compound, symmetry, system, functional, density of states within about 0.4 eV of the Fermi level [states/eV per atom]
AuAg9In2, Cmmm, at 12 GPa, PBE+D3(BJ), 0.282